r2SCAN+rVV10 run on amorphous SiO2 with 4.1 OH per nm², tetrakis(dimethylamido)titanium adsorbed on a full inhibitor layer of acetic acid (bound by AcOH + OH* → C2H3O2* + H2O; 3.4 per nm²), 1.45 nm² cell (remark: not checked against measurements; one patch of a glass that a learned potential made; the slab has a lower form) finished: molecular adsorption energy, E(surface + molecule) − E(surface) − E(molecule) = -0.73 eV